DFT results

tetragonal Ir2NaSi2 (001) surface (I4/mmm, no. 139)
functional: the study of adsorption in HSE06 (starting from r2SCAN's structures)
E_ads of CO (HSE06): -0.207 eV

InBF4 (Pnma), (210) surface
functional: the study of adsorption in HSE06 (starting from r2SCAN+rVV10's structures)
E_ads of CO (HSE06): -0.06 eV

cubic AlGa3P4 (100) surface (P-43m, no. 215)
functional: the study of adsorption in HSE06 (starting from r2SCAN's structures)
E_ads of CO (HSE06): -0.08 eV

Sn3O4 (P21/c), (100) surface
functional: the study of adsorption in HSE06 (starting from r2SCAN+rVV10's structures)
E_ads of CO (HSE06): -0.03 eV

monoclinic ZrHf2C2 (10-1) surface (C2/m, no. 12)
functional: the study of adsorption in HSE06 (starting from r2SCAN's structures)
E_ads of CO (HSE06): -3.937 eV

orthorhombic MoTi (010) surface (Cmmm, no. 65)
functional: the study of adsorption in HSE06 (starting from r2SCAN's structures)
E_ads of CO (HSE06): -2.829 eV

Mg3ZnTe4 (I-42m), (102) surface, slab: large
functional: the study of adsorption in HSE06 (starting from r2SCAN+rVV10's structures)
E_ads of CO (HSE06): -0.37 eV

Cu3TaTe4 (P-43m), (100) surface
functional: the study of adsorption in HSE06 (starting from r2SCAN+rVV10's structures)
E_ads of CO (HSE06): -1.16 eV

calcium ferrite-type In2SrO4 (001) surface
functional: the study of adsorption in HSE06 (starting from r2SCAN+rVV10's structures)
E_ads of CO (HSE06): -0.26 eV

orthorhombic Sn2Sr3O7 (100) surface (Cmcm, no. 63)
functional: the study of adsorption in HSE06 (starting from r2SCAN+rVV10's structures)
E_ads of CO (HSE06): -0.66 eV

Cs2SeS (P21/c), (10-2) surface
functional: the study of adsorption in HSE06 (starting from r2SCAN+rVV10's structures)
E_ads of CO (HSE06): -0.08 eV

tetragonal AlCuTe2 (110) surface (I-42d, no. 122)
functional: the study of adsorption in HSE06 (starting from r2SCAN's structures)
E_ads of CO (HSE06): -0.49 eV

tetragonal In2Ba3O5F2 (001) surface (I4/mmm, no. 139)
functional: the study of adsorption in HSE06 (starting from r2SCAN+rVV10's structures)
E_ads of CO (HSE06): -0.06 eV

hexagonal Mo2Te3Se (0001) surface (P63/mmc, no. 194), slab: large
functional: the study of adsorption in HSE06 (starting from r2SCAN+rVV10's structures)
E_ads of CO (HSE06): 0.01 eV

monoclinic Ni2Ge3O8 (001) surface (C2/m, no. 12)
functional: the study of adsorption in HSE06 (starting from r2SCAN's structures)
E_ads of CO (HSE06): 0.00 eV

orthorhombic UPbO4 (100) surface (Pbcm, no. 57)
functional: the study of adsorption in HSE06 (starting from r2SCAN's structures)
E_ads of CO (HSE06): -0.07 eV